Calculated properties

perovskite compound GdScO3, (001) film, 0% biaxial epitaxial strain, Pnma / r2SCAN+rVV10 (remark: not checked against measurements; functionals give different space groups) / mean bond distance around Gd: 2.358 Å / shortest Gd–ligand distance: 2.245 Å / ECoN(Gd): 6 / max. Gd displacement from ideal site: 0.37 Å / mean bond distance around Sc: 2.094 Å / shortest Sc–ligand distance: 2.077 Å
anatase TiO2 supercell of 16 formula units with 2 Ti replaced by Gd and 1 O vacancy, stress-free P1 structure, lowest-energy arrangement identified / r2SCAN+rVV10 (remark: not checked against measurements; the anatase cell is probably only metastable) / mean bond distance around Gd: 2.246 Å / ECoN(Gd): 5.7 / mean bond distance around Ti: 1.928 Å / ECoN(Ti): 5.5
ilmenite-type GdAlO3, stress-free, space group R-3 / r2SCAN+rVV10 (remark: not checked against measurements; the ilmenite-type cell's phonons weren't tested) / mean bond distance around Gd: 2.274 Å / ECoN(Gd): 5.5 / mean bond distance around Al: 1.940 Å / ECoN(Al): 5.9